amorphous SiO2 with 4.1 Si-CH3 per nm², surface O atom (bonded to Si, and to Hf of the adsorbate; 0.7 Å below the adsorbate-free surface's top heavy atom) beside reacted HfI4 (split into HfI3 (on O) and I (on Si)), coverage 0.69 per nm²
functional: PBEsol ΔSCF on r2SCAN+rVV10 geometries
remark: its lab check passed, but had no case like this; one small patch, and a learned potential made the glass; other products may be lower
core-level O 1s binding energy (from the vacuum level of the adsorbate-free surface, calibrated to one measured line): 536.49 eV
core-level O 1s binding-energy shift (relative to the substrate's own line): -0.81 eV